Computed values

(101)-oriented alpha-cristobalite SiO2 with a silanol number of 4.9 OH/nm2 (all single silanols), reaction O-H* + ZnMe2 → O-ZnMe* + CH4 (first ligand exchange), 1.63 nm² cell / transition-state theory on r²SCAN+rVV10 (remark: this method missed its lab check on barriers) / log10 of the rate constant of crossing the barrier in s⁻¹ (from the adsorbed state, 300 °C): 8.2 / log10 of the rate constant of crossing the barrier in s⁻¹ (from the adsorbed state, 400 °C): 8.8